rev-vdW-DF2 run on α-cristobalite SiO2(101) with 4.9 single silanols per nm², band of the umbrella of CH3 bonded to O (2 modes per cell) at the reacting site after the step O-H* + SiPh(OMe)3 → O-SiPh(OMe)2* + MeOH, 1.6 nm² cell (remark: such values missed their lab check in r2SCAN+rVV10; the product may have lower forms) finished: harmonic band position averaged over modes with intensities as weights = 1431 cm-1
rev-vdW-DF2 run on (2×1) reconstruction of clean Si(001), band of the scissor of AsH2 bonded to Si (one mode per cell) at the reacting site after the step AsH3(g) → AsH2* + H* (at the two atoms of one dimer (bare Si and bare Si)), in-plane cell area of 2.4 nm² (remark: the product may have lower forms) finished: harmonic vibrational wavenumber ν̃ = 939 cm-1